Computed values

Crystal & Space group & Functional & Fermi-level DOS projected onto Sc 3d orbitals (per eV per Sc atom) & Fermi-level DOS projected onto Al 3p orbitals (per eV per Al atom) & Fermi-level DOS projected onto N 2p orbitals (per eV per N atom) \\
\hline
Sc6Al2N & Fm-3m & r²SCAN & 1.14 & 0.20 & 0.12 \\